Simulation summary

When Pd6Ag5Al [Cmmm] is calculated with r²SCAN, the ε″ (interband, 0.5 eV) is 32, the ε″ (interband, 0.75 eV) is 30, the ε″ (interband, 1 eV) is 30, the ε″ (interband, 1.25 eV) is 28, the ε″ (interband, 1.5 eV) is 24 and the ε″ (interband, 2 eV) is 16.
When Sc3ZrC2Sb2 [P3m1] is calculated with r²SCAN, the ε″ (interband, 3 eV) is 10 and the ε″ (interband, 5 eV) is 8.9.
We ran r²SCAN on V3Mo2Ru [Cmmm] and found that its ε″ (interband, 3 eV) is 28 and its ε″ (interband, 5 eV) is 12.
We ran r²SCAN on Cu2AgZn2Ga2 [C2/m] and found that its ε″ (interband, 0.5 eV) is 118, its ε″ (interband, 0.75 eV) is 78, its ε″ (interband, 1 eV) is 43, its ε″ (interband, 1.25 eV) is 31, its ε″ (interband, 1.5 eV) is 20 and its ε″ (interband, 2 eV) is 16.
We ran r²SCAN on HfTi2AuN [P4/mmm] and found that its ε″ (interband, 3 eV) is 12 and its ε″ (interband, 5 eV) is 8.5.
When ZrTa4Ir5 [P4/mmm] is calculated with r²SCAN, the ε″ (interband, 0.5 eV) is 61, the ε″ (interband, 0.75 eV) is 23, the ε″ (interband, 1 eV) is 8.9, the ε″ (interband, 1.25 eV) is 6.7, the ε″ (interband, 1.5 eV) is 7.8 and the ε″ (interband, 2 eV) is 16.
When TiMoSb4 [Cm] is calculated with r²SCAN, the ε″ (interband, 3 eV) is 23 and the ε″ (interband, 5 eV) is 13.
We ran r²SCAN on Zr4MoC5 [R-3m] and found that its ε″ (interband, 0.5 eV) is 24, its ε″ (interband, 0.75 eV) is 35, its ε″ (interband, 1 eV) is 66, its ε″ (interband, 1.25 eV) is 37, its ε″ (interband, 1.5 eV) is 18 and its ε″ (interband, 2 eV) is 13.
When Ba3CaAu4 [P4/mmm] is calculated with r²SCAN, the ε″ (interband, 3 eV) is 7.6 and the ε″ (interband, 5 eV) is 5.5.
When SbTe3 [C2/m] is calculated with r²SCAN+rVV10, the ε″ (interband, 0.5 eV) is 109, the ε″ (interband, 0.75 eV) is 61, the ε″ (interband, 1 eV) is 22, the ε″ (interband, 1.25 eV) is 15, the ε″ (interband, 1.5 eV) is 8.4 and the ε″ (interband, 2 eV) is 4.0.
We ran r²SCAN on MgZrGe [Pnma] and found that its ε″ (interband, 3 eV) is 17 and its ε″ (interband, 5 eV) is 12.
We ran r²SCAN on Nb8C2N [C2/m] and found that its ε″ (interband, 0.5 eV) is 63, its ε″ (interband, 0.75 eV) is 52, its ε″ (interband, 1 eV) is 43, its ε″ (interband, 1.25 eV) is 35, its ε″ (interband, 1.5 eV) is 31 and its ε″ (interband, 2 eV) is 25.
When CuAgZnGa [F-43m] is calculated with r²SCAN, the ε″ (interband, 3 eV) is 13 and the ε″ (interband, 5 eV) is 4.8.
When CaPd4 [Imma] is calculated with r²SCAN, the ε″ (interband, 0.5 eV) is 70, the ε″ (interband, 0.75 eV) is 50, the ε″ (interband, 1 eV) is 34, the ε″ (interband, 1.25 eV) is 22, the ε″ (interband, 1.5 eV) is 21 and the ε″ (interband, 2 eV) is 18.
We ran r²SCAN+rVV10 on Zn3SnSb3 [R-3] and found that its ε″ (interband, 3 eV) is 18 and its ε″ (interband, 5 eV) is 7.0.
When TiNiZn2 [F-43m] is calculated with r²SCAN, the ε″ (interband, 0.5 eV) is 0.20, the ε″ (interband, 0.75 eV) is 26, the ε″ (interband, 1 eV) is 61, the ε″ (interband, 1.25 eV) is 42, the ε″ (interband, 1.5 eV) is 25 and the ε″ (interband, 2 eV) is 16.
We ran r²SCAN on LaNiGeSi2 [I4mm] and found that its ε″ (interband, 0.5 eV) is 49, its ε″ (interband, 0.75 eV) is 42, its ε″ (interband, 1 eV) is 35, its ε″ (interband, 1.25 eV) is 28, its ε″ (interband, 1.5 eV) is 29 and its ε″ (interband, 2 eV) is 25.
When MgNiCuIn [F-43m] is calculated with r²SCAN, the ε″ (interband, 0.5 eV) is 27, the ε″ (interband, 0.75 eV) is 7.3, the ε″ (interband, 1 eV) is 4.0, the ε″ (interband, 1.25 eV) is 3.8, the ε″ (interband, 1.5 eV) is 6.2 and the ε″ (interband, 2 eV) is 8.7.
When Ba2Sn2S5 [C2/m] is calculated with r²SCAN+rVV10, the ε″ (interband, 0.5 eV) is 0.00, the ε″ (interband, 0.75 eV) is 0.47, the ε″ (interband, 1 eV) is 6.6, the ε″ (interband, 1.25 eV) is 9.3, the ε″ (interband, 1.5 eV) is 16 and the ε″ (interband, 2 eV) is 5.6.
When MoFe3 [Fm-3m] is calculated with r²SCAN, the ε″ (interband, 3 eV) is 28 and the ε″ (interband, 5 eV) is 9.4.
When ZrIr3Si2 [C2/m] is calculated with r²SCAN, the ε″ (interband, 3 eV) is 16 and the ε″ (interband, 5 eV) is 10.
When NdPt3B [P4mm] is calculated with r²SCAN, the ε″ (interband, 3 eV) is 17 and the ε″ (interband, 5 eV) is 6.9.
We ran r²SCAN on Y2CuAu [P21/m] and found that its ε″ (interband, 3 eV) is 5.9 and its ε″ (interband, 5 eV) is 4.1.
When Os2MnAl [Fm-3m] is calculated with r²SCAN, the ε″ (interband, 0.5 eV) is 25, the ε″ (interband, 0.75 eV) is 25, the ε″ (interband, 1 eV) is 29, the ε″ (interband, 1.25 eV) is 35, the ε″ (interband, 1.5 eV) is 30 and the ε″ (interband, 2 eV) is 30.